Simulation summary

We ran SCAN on the (010) surface of Na2Zn2S3 (P21/c) (7.1 Å film) and found that its ionization potential is 5.0 eV.